Calculated properties

moissanite-6H (SiC), started as P63mc by PBE+D3(BJ) (remark: doubtful: it includes the strain energy of another functional's geometry) → relative total energy (P3m1 phase taken as zero) -0.12 meV/atom
zincblende SiGe by WC (remark: doubtful: it includes the strain energy of another functional's geometry) → relative total energy (P3m1 phase taken as zero) -1.95 meV/atom
Zn₂SSe (space group P4̄m2) by PBE+D3 (remark: doubtful: it includes the strain energy of another functional's geometry) → relative total energy (P3m1 phase taken as zero) -3.35 meV/atom
cubic ZnS by DFT-PBE → relative total energy (P3m1 phase taken as zero) -0.89 meV/atom